Relaxed structures from a DFT study of O on Si's site at the Frank partial of interstitial type in Si (Fd-3m)

They can include metastable forms and reference structures, such as a clean host or a free molecule. Learned potentials proposed many of the starting structures, and made any amorphous part.

The defect in the dipole's cell (OSi623, charge -1, net moment 1 μB), relaxed in r2SCAN:
624
Lattice="20.0514 -20.3168 -0.0005 20.2121 20.3168 -0.0013 0 0 15.3992" pbc="T T T"
Si 25.356 -12.379 0.018
Si 18.641 -9.759 0.016
Si 14.104 -9.166 0.005
Si 20.894 -9.004 0.035
Si 14.134 -6.772 0.041
Si 32.55 -1.354 0.011
Si 25.564 6.774 0.025
Si 18.801 9.022 0.035
Si 21.051 9.769 0.013
Si 14.333 12.416 0.025
Si 25.378 -10.032 0.051
Si 27.662 -9.493 0.091
Si 27.668 -7.103 0.101
Si 20.931 -6.651 0.068
Si 29.926 -6.498 0.103
Si 23.215 -5.955 0.084
Si 16.366 -5.896 0.062
Si 29.938 -4.081 0.128
Si 32.235 -3.703 0.052
Si 23.275 -3.577 0.113
Si 16.387 -3.515 0.111
Si 25.574 -2.862 0.131
Si 11.805 -2.809 0.118
Si 18.665 -2.735 0.116
Si 21.04 2.749 0.11
Si 27.886 2.845 0.092
Si 23.316 3.527 0.092
Si 16.451 3.61 0.13
Si 23.33 5.906 0.051
Si 16.493 5.986 0.092
Si 9.773 6.57 0.126
Si 18.774 6.671 0.069
Si 12.037 7.154 0.112
Si 12.035 9.538 0.094
Si 14.319 10.07 0.056
Si 18.721 -0.364 0.178
Si 25.664 -0.447 0.199
Si 21 0.377 0.168
Si 14.164 2.901 0.161
Si 9.754 4.171 0.174
Si 27.976 0.366 0.299
Si 14.178 0.479 0.274
Si 11.917 -0.291 0.425
O 31.44 -0.1 0.354
Si 8.303 -1.34 1.48
Si 6.015 -1.138 1.609
Si 31.665 1.085 1.577
Si 5.95 1.124 1.664
Si 37.777 1.978 1.745
Si 22.084 18.35 1.744
Si 19.721 -19.145 1.762
Si 17.54 -15.996 1.846
Si 6.399 -4.777 1.842
Si 8.515 -3.638 1.841
Si 35.974 -1.994 1.808
Si 33.912 -1.12 1.845
Si 33.914 1.142 1.779
Si 3.84 1.956 1.75
Si 31.207 3.441 1.751
Si 33.27 4.717 1.831
Si 22.137 16.007 1.842
Si 19.933 19.159 1.77
Si 24.111 -16.059 1.876
Si 19.739 -15.204 1.863
Si 26.439 -13.244 1.942
Si 19.742 -12.871 1.9
Si 15.24 -12.25 1.89
Si 21.98 -12.141 1.92
Si 15.259 -9.885 1.924
Si 10.804 -9.58 1.889
Si 17.49 -9.021 1.944
Si 10.866 -7.202 1.887
Si 33.334 -4.704 1.911
Si 35.644 -4.273 1.895
Si 6.357 4.745 1.9
Si 33.269 7.061 1.866
Si 28.836 7.188 1.873
Si 22.201 9.028 1.939
Si 28.897 9.567 1.883
Si 24.432 9.88 1.916
Si 17.709 12.157 1.923
Si 24.443 12.238 1.886
Si 19.945 12.883 1.9
Si 26.63 13.211 1.864
Si 13.255 13.283 1.947
Si 19.942 15.215 1.864
Si 28.74 -10.424 2.019
Si 22.008 -9.804 1.957
Si 24.285 -9.173 1.977
Si 31.001 -7.46 2.018
Si 24.314 -6.808 2.008
Si 17.518 -6.656 1.981
Si 26.595 -6.183 2.031
Si 12.978 -6.027 1.968
Si 19.784 -5.879 1.996
Si 12.975 -3.591 2.032
Si 19.826 -3.513 2.032
Si 22.119 -2.783 2.04
Si 15.232 -2.73 2.042
Si 24.473 2.747 2.022
Si 19.884 3.53 2.031
Si 26.72 3.609 2.011
Si 19.917 5.894 1.995
Si 26.716 6.036 1.956
Si 13.104 6.215 2.039
Si 22.179 6.666 1.973
Si 15.384 6.835 2.014
Si 8.691 7.51 2.034
Si 15.408 9.2 1.981
Si 17.686 9.822 1.957
Si 10.953 10.47 2.017
Si 26.641 -3.775 2.06
Si 28.916 -3.118 2.102
Si 22.178 -0.408 2.077
Si 17.577 0.426 2.108
Si 24.468 0.351 2.1
Si 17.597 2.802 2.055
Si 10.787 3.161 2.134
Si 13.067 3.807 2.076
Si 15.311 -0.335 2.169
Si 28.882 -0.675 2.356
Si 10.873 0.722 2.427
Si 8.821 -0.067 3.344
Si 30.897 0.021 3.434
Si 5.037 -1.931 3.556
Si 7.141 1.595 3.59
Si 20.746 -18.344 3.695
Si 32.587 -1.61 3.679
Si 2.881 -1.161 3.662
Si 36.901 -1.146 3.738
Si 2.835 1.154 3.674
Si 36.883 1.17 3.718
Si 34.761 1.985 3.712
Si 29.993 4.081 3.714
Si 18.975 18.35 3.729
Si 20.819 -16 3.785
Si 23.038 -15.262 3.804
Si 16.46 -15.215 3.78
Si 16.423 -12.896 3.814
Si 23.071 -12.947 3.843
Si 18.637 -12.093 3.83
Si 11.952 -10.247 3.81
Si 9.716 -6.546 3.801
Si 5.194 -4.223 3.758
Si 9.738 -4.156 3.789
Si 7.437 3.882 3.823
Si 34.5 4.262 3.768
Si 29.999 6.492 3.764
Si 32.108 7.701 3.788
Si 25.586 9.171 3.845
Si 27.748 10.233 3.807
Si 21.059 12.111 3.828
Si 27.8 12.598 3.793
Si 23.274 12.916 3.807
Si 23.236 15.238 3.771
Si 16.661 15.26 3.823
Si 18.875 16.008 3.793
Si 25.351 -12.387 3.868
Si 25.37 -10.043 3.901
Si 18.643 -9.753 3.866
Si 27.655 -9.51 3.942
Si 14.106 -9.166 3.85
Si 20.893 -9.006 3.884
Si 14.135 -6.771 3.888
Si 20.923 -6.655 3.919
Si 23.202 -5.966 3.936
Si 16.368 -5.896 3.91
Si 32.27 -3.889 3.851
Si 27.896 2.81 3.935
Si 23.313 3.527 3.94
Si 23.328 5.907 3.9
Si 16.493 5.985 3.94
Si 18.773 6.671 3.917
Si 25.561 6.78 3.876
Si 18.801 9.022 3.884
Si 12.034 9.539 3.94
Si 21.051 9.769 3.862
Si 14.32 10.066 3.905
Si 14.338 12.411 3.873
Si 16.624 12.95 3.854
Si 27.656 -7.127 3.953
Si 29.92 -6.54 3.962
Si 29.947 -4.142 3.997
Si 23.25 -3.591 3.968
Si 16.389 -3.514 3.958
Si 25.535 -2.882 3.99
Si 11.805 -2.81 3.967
Si 18.668 -2.735 3.961
Si 18.73 -0.363 4.016
Si 21.014 0.378 3.999
Si 21.038 2.75 3.957
Si 14.163 2.9 4.009
Si 16.45 3.609 3.977
Si 9.751 4.17 4.024
Si 9.771 6.569 3.975
Si 12.036 7.154 3.96
Si 25.539 -0.463 4.082
Si 14.177 0.478 4.121
Si 27.798 0.307 4.203
Si 11.917 -0.293 4.272
Si 8.294 -1.342 5.331
Si 31.42 1.353 5.345
Si 6.005 -1.139 5.464
Si 5.935 1.123 5.521
Si 33.698 1.142 5.536
Si 19.785 -19.147 5.646
Si 35.868 -1.954 5.642
Si 33.763 -1.118 5.604
Si 3.819 1.952 5.613
Si 37.863 1.987 5.646
Si 22.112 18.345 5.612
Si 19.973 19.159 5.649
Si 24.105 -16.064 5.728
Si 17.553 -15.989 5.704
Si 19.747 -15.2 5.718
Si 13.062 -13.203 5.721
Si 15.249 -12.229 5.742
Si 10.806 -9.584 5.734
Si 10.867 -7.205 5.733
Si 6.397 -4.777 5.694
Si 35.636 -4.253 5.741
Si 8.514 -3.639 5.692
Si 31.178 3.646 5.667
Si 33.29 4.789 5.699
Si 28.844 7.173 5.702
Si 28.9 9.557 5.72
Si 24.441 12.243 5.737
Si 26.629 13.211 5.715
Si 19.95 15.211 5.72
Si 22.146 16.002 5.697
Si 26.434 -13.25 5.793
Si 19.746 -12.869 5.754
Si 21.982 -12.142 5.772
Si 15.262 -9.871 5.776
Si 22.005 -9.806 5.808
Si 24.281 -9.179 5.828
Si 17.492 -9.016 5.795
Si 17.515 -6.654 5.832
Si 12.98 -6.028 5.817
Si 19.778 -5.881 5.847
Si 33.342 -4.743 5.775
Si 26.722 3.599 5.847
Si 6.352 4.74 5.751
Si 19.914 5.895 5.844
Si 26.718 6.03 5.798
Si 22.177 6.668 5.821
Si 22.199 9.031 5.79
Si 15.41 9.195 5.832
Si 17.688 9.816 5.811
Si 24.429 9.885 5.766
Si 17.714 12.149 5.78
Si 19.949 12.88 5.754
Si 13.256 13.253 5.806
Si 28.736 -10.435 5.871
Si 31 -7.485 5.875
Si 24.306 -6.816 5.858
Si 26.586 -6.198 5.88
Si 26.626 -3.792 5.906
Si 12.976 -3.592 5.88
Si 19.814 -3.517 5.884
Si 22.101 -2.788 5.895
Si 15.234 -2.731 5.891
Si 22.129 -0.411 5.941
Si 24.464 2.744 5.869
Si 17.594 2.804 5.903
Si 19.88 3.531 5.878
Si 13.067 3.807 5.925
Si 13.104 6.216 5.888
Si 15.386 6.832 5.864
Si 8.687 7.502 5.886
Si 10.951 10.452 5.87
Si 28.904 -3.146 5.953
Si 15.313 -0.335 6.014
Si 24.392 0.35 5.976
Si 17.58 0.426 5.951
Si 10.789 3.16 5.983
Si 28.815 -0.708 6.214
Si 10.878 0.72 6.274
Si 8.828 -0.068 7.19
Si 30.857 0.062 7.166
Si 5.039 -1.933 7.42
Si 7.15 1.595 7.433
Si 32.532 -1.59 7.496
Si 2.883 -1.162 7.536
Si 36.814 1.171 7.537
Si 34.665 1.947 7.473
Si 20.743 -18.345 7.594
Si 20.816 -16.001 7.644
Si 16.453 -15.225 7.633
Si 9.718 -6.551 7.65
Si 5.194 -4.225 7.613
Si 9.741 -4.159 7.637
Si 36.853 -1.143 7.565
Si 2.833 1.153 7.555
Si 29.944 4.164 7.608
Si 34.495 4.237 7.618
Si 29.976 6.549 7.637
Si 32.104 7.721 7.647
Si 27.803 12.59 7.639
Si 23.235 15.237 7.629
Si 18.871 16.01 7.641
Si 18.938 18.354 7.568
Si 23.036 -15.263 7.657
Si 16.416 -12.903 7.666
Si 23.068 -12.949 7.696
Si 25.349 -12.391 7.72
Si 18.63 -12.098 7.682
Si 11.948 -10.233 7.667
Si 18.639 -9.757 7.718
Si 14.105 -9.161 7.704
Si 20.889 -9.01 7.736
Si 14.133 -6.768 7.741
Si 32.249 -3.879 7.685
Si 7.439 3.882 7.671
Si 23.326 5.91 7.747
Si 25.56 6.782 7.717
Si 18.801 9.022 7.74
Si 25.588 9.171 7.69
Si 21.051 9.769 7.715
Si 27.754 10.222 7.652
Si 21.058 12.11 7.684
Si 14.341 12.396 7.73
Si 23.274 12.915 7.663
Si 16.621 12.956 7.701
Si 16.656 15.27 7.667
Si 25.366 -10.047 7.752
Si 27.651 -9.517 7.793
Si 27.65 -7.136 7.803
Si 20.917 -6.659 7.77
Si 29.915 -6.554 7.813
Si 23.196 -5.971 7.786
Si 16.367 -5.895 7.762
Si 29.932 -4.16 7.848
Si 23.241 -3.596 7.818
Si 16.385 -3.515 7.81
Si 25.525 -2.888 7.837
Si 11.807 -2.811 7.816
Si 18.662 -2.736 7.815
Si 21.029 2.751 7.805
Si 27.879 2.821 7.783
Si 23.303 3.531 7.784
Si 16.451 3.611 7.829
Si 16.492 5.989 7.794
Si 9.772 6.567 7.826
Si 18.774 6.671 7.77
Si 12.037 7.15 7.811
Si 12.035 9.533 7.794
Si 14.323 10.056 7.759
Si 25.505 -0.467 7.929
Si 18.71 -0.363 7.872
Si 20.982 0.379 7.859
Si 14.165 2.901 7.859
Si 9.753 4.169 7.874
Si 27.758 0.303 8.048
Si 14.183 0.479 7.97
Si 11.922 -0.292 8.121
Si 31.388 1.357 9.109
Si 8.313 -1.342 9.18
Si 6.027 -1.139 9.314
Si 33.727 -1.111 9.427
Si 5.962 1.123 9.371
Si 33.661 1.149 9.359
Si 19.686 -19.145 9.509
Si 6.404 -4.783 9.543
Si 8.519 -3.641 9.541
Si 35.836 -1.943 9.484
Si 3.854 1.956 9.463
Si 37.73 1.971 9.516
Si 31.168 3.641 9.507
Si 33.283 4.779 9.547
Si 22.134 16.007 9.549
Si 22.069 18.35 9.466
Si 19.914 19.159 9.504
Si 24.113 -16.059 9.579
Si 17.53 -16.001 9.561
Si 19.732 -15.209 9.572
Si 13.061 -13.211 9.57
Si 26.438 -13.247 9.644
Si 19.735 -12.876 9.606
Si 15.245 -12.233 9.594
Si 21.973 -12.147 9.623
Si 15.26 -9.873 9.627
Si 10.804 -9.578 9.593
Si 17.49 -9.018 9.647
Si 10.866 -7.201 9.588
Si 33.339 -4.737 9.606
Si 35.63 -4.245 9.584
Si 6.358 4.744 9.601
Si 26.708 6.043 9.645
Si 28.831 7.195 9.577
Si 22.202 9.028 9.64
Si 28.894 9.571 9.585
Si 24.434 9.879 9.617
Si 17.706 12.16 9.633
Si 24.446 12.237 9.587
Si 19.943 12.885 9.607
Si 26.635 13.204 9.564
Si 19.938 15.218 9.575
Si 28.737 -10.431 9.723
Si 21.999 -9.811 9.659
Si 24.276 -9.184 9.679
Si 31 -7.482 9.728
Si 24.3 -6.821 9.708
Si 17.515 -6.655 9.684
Si 26.579 -6.204 9.73
Si 12.979 -6.026 9.67
Si 19.778 -5.881 9.7
Si 12.976 -3.591 9.733
Si 19.814 -3.517 9.736
Si 22.102 -2.787 9.747
Si 15.233 -2.73 9.744
Si 24.448 2.748 9.713
Si 19.882 3.53 9.732
Si 26.695 3.618 9.684
Si 19.917 5.893 9.696
Si 13.105 6.216 9.741
Si 22.18 6.666 9.673
Si 15.385 6.838 9.719
Si 8.69 7.505 9.736
Si 15.407 9.204 9.693
Si 17.685 9.824 9.663
Si 10.952 10.455 9.721
Si 13.254 13.258 9.65
Si 26.614 -3.801 9.753
Si 28.886 -3.155 9.794
Si 22.113 -0.411 9.79
Si 17.577 0.426 9.811
Si 24.368 0.355 9.82
Si 17.595 2.803 9.756
Si 10.79 3.161 9.834
Si 13.069 3.807 9.776
Si 15.311 -0.335 9.87
Si 28.768 -0.72 10.023
Si 10.883 0.722 10.125
Si 30.816 0.047 10.905
Si 8.836 -0.07 11.043
Si 5.045 -1.935 11.256
Si 32.484 -1.591 11.316
Si 7.162 1.596 11.289
Si 20.752 -18.344 11.406
Si 2.891 -1.162 11.365
Si 36.771 -1.142 11.441
Si 2.84 1.153 11.38
Si 36.664 1.17 11.432
Si 34.459 1.906 11.402
Si 29.931 4.134 11.449
Si 18.876 18.364 11.432
Si 20.822 -16 11.488
Si 23.04 -15.26 11.506
Si 16.424 -15.245 11.488
Si 16.4 -12.919 11.52
Si 23.071 -12.945 11.544
Si 18.619 -12.106 11.534
Si 11.95 -10.241 11.52
Si 9.717 -6.548 11.504
Si 5.197 -4.227 11.458
Si 9.741 -4.158 11.49
Si 32.254 -3.879 11.518
Si 7.443 3.885 11.522
Si 34.456 4.211 11.481
Si 29.986 6.528 11.49
Si 32.103 7.71 11.498
Si 25.589 9.168 11.546
Si 27.751 10.228 11.515
Si 21.06 12.109 11.53
Si 27.803 12.594 11.497
Si 23.276 12.913 11.508
Si 23.237 15.236 11.473
Si 16.634 15.285 11.524
Si 18.851 16.018 11.495
Si 25.352 -12.386 11.569
Si 25.371 -10.041 11.602
Si 18.635 -9.763 11.569
Si 27.655 -9.508 11.644
Si 14.104 -9.164 11.555
Si 20.887 -9.011 11.587
Si 14.134 -6.77 11.592
Si 20.92 -6.659 11.622
Si 23.201 -5.967 11.637
Si 16.366 -5.895 11.613
Si 27.852 2.827 11.6
Si 23.309 3.527 11.643
Si 23.329 5.907 11.602
Si 16.494 5.985 11.643
Si 18.774 6.67 11.619
Si 25.562 6.778 11.575
Si 18.802 9.021 11.586
Si 12.035 9.539 11.646
Si 21.052 9.768 11.563
Si 14.316 10.082 11.618
Si 14.326 12.434 11.597
Si 16.61 12.97 11.555
Si 27.657 -7.124 11.653
Si 29.917 -6.539 11.663
Si 29.943 -4.14 11.692
Si 23.249 -3.593 11.67
Si 16.387 -3.515 11.662
Si 25.534 -2.877 11.686
Si 11.806 -2.81 11.668
Si 18.664 -2.735 11.667
Si 18.719 -0.363 11.73
Si 20.996 0.378 11.722
Si 21.035 2.749 11.66
Si 14.165 2.901 11.71
Si 16.451 3.609 11.68
Si 9.756 4.172 11.724
Si 9.774 6.571 11.677
Si 12.039 7.154 11.662
Si 25.488 -0.463 11.76
Si 27.714 0.339 11.842
Si 14.181 0.479 11.824
Si 11.921 -0.292 11.974
Si 8.306 -1.342 13.03
Si 30.933 1.091 13.034
Si 6.018 -1.139 13.159
Si 5.953 1.123 13.215
Si 19.729 -19.147 13.32
Si 33.567 -1.104 13.324
Si 33.325 1.129 13.289
Si 3.842 1.956 13.303
Si 37.787 1.972 13.305
Si 22.092 18.346 13.295
Si 19.946 19.159 13.321
Si 24.113 -16.059 13.426
Si 17.545 -16.001 13.398
Si 19.742 -15.202 13.414
Si 15.221 -12.257 13.444
Si 10.804 -9.583 13.443
Si 10.867 -7.205 13.438
Si 6.4 -4.778 13.393
Si 35.602 -4.226 13.444
Si 8.516 -3.64 13.392
Si 35.721 -1.915 13.366
Si 31.061 3.482 13.36
Si 33.214 4.706 13.399
Si 33.243 7.055 13.422
Si 28.842 7.179 13.43
Si 28.898 9.559 13.438
Si 24.444 12.239 13.437
Si 26.63 13.21 13.416
Si 19.94 15.216 13.415
Si 22.138 16.003 13.392
Si 26.439 -13.245 13.493
Si 19.745 -12.868 13.452
Si 21.984 -12.133 13.471
Si 15.252 -9.89 13.477
Si 22.017 -9.793 13.507
Si 24.298 -9.154 13.528
Si 17.484 -9.026 13.496
Si 33.287 -6.996 13.525
Si 17.514 -6.66 13.534
Si 12.978 -6.027 13.52
Si 19.778 -5.882 13.549
Si 33.298 -4.65 13.507
Si 26.72 3.6 13.545
Si 6.358 4.745 13.45
Si 19.917 5.894 13.546
Si 26.719 6.03 13.5
Si 22.179 6.666 13.524
Si 22.201 9.028 13.49
Si 15.408 9.2 13.534
Si 17.686 9.82 13.508
Si 24.432 9.88 13.468
Si 17.709 12.155 13.473
Si 19.945 12.884 13.451
Si 28.739 -10.426 13.572
Si 30.995 -7.47 13.578
Si 24.338 -6.781 13.557
Si 26.629 -6.137 13.576
Si 26.708 -3.702 13.595
Si 12.976 -3.591 13.583
Si 19.818 -3.517 13.587
Si 29.01 -2.979 13.609
Si 22.109 -2.785 13.599
Si 15.232 -2.73 13.594
Si 24.468 2.744 13.57
Si 17.596 2.802 13.607
Si 19.884 3.53 13.583
Si 13.069 3.807 13.626
Si 13.105 6.216 13.59
Si 15.385 6.835 13.565
Si 8.691 7.509 13.586
Si 10.953 10.463 13.572
Si 22.147 -0.41 13.654
Si 29.058 -0.4 13.715
Si 15.311 -0.335 13.721
Si 24.422 0.35 13.692
Si 17.577 0.426 13.662
Si 10.79 3.162 13.684
Si 10.879 0.723 13.975
Si 8.829 -0.067 14.891
Si 5.039 -1.932 15.105
Si 7.154 1.596 15.134
Si 34.571 1.903 15.126
Si 20.748 -18.342 15.246
Si 2.883 -1.161 15.211
Si 36.835 -1.143 15.239
Si 2.837 1.154 15.225
Si 36.752 1.168 15.201
Si 18.924 18.355 15.241
Si 20.822 -15.998 15.334
Si 16.437 -15.243 15.321
Si 5.193 -4.223 15.308
Si 9.741 -4.157 15.339
Si 29.949 4.12 15.322
Si 34.479 4.2 15.298
Si 29.994 6.517 15.349
Si 27.802 12.595 15.344
Si 23.235 15.238 15.322
Si 18.862 16.012 15.335
Si 23.041 -15.258 15.353
Si 16.408 -12.918 15.359
Si 23.075 -12.942 15.392
Si 18.625 -12.103 15.378
Si 11.952 -10.245 15.368
Si 9.716 -6.547 15.352
Si 7.441 3.884 15.371
Si 32.105 7.705 15.352
Si 25.589 9.166 15.394
Si 27.75 10.229 15.36
Si 21.058 12.11 15.378
Si 23.274 12.915 15.358
Si 16.616 12.96 15.393
Si 16.645 15.273 15.355
